Q: What does r²SCAN+rVV10 give for the reaction N-AlMe2* + H → N-AlMe(CH2)* + H2 (hydrogen abstraction by a radical; following N-H* + AlMe3 → N-AlMe2* + CH4; the grafted Al is bonded to one N and one NH2 of the surface) on NH2/H-terminated AlN(10-10) (one NH2 per surface Al, one H per surface N) (0.93 nm² cell) (remark: not checked against measurements)?
A: The pre-reaction adsorption energy (negative = energetically favorable) is -0.29 eV.

Task: estimate the ωB97X-D3(BJ) result for gaseous MoCl5(hmds)⁻ (doublet, anion of: (bis(trimethylsilyl)amido)pentachloromolybdenum).
Answer: zero-point energy EZP 6.530 eV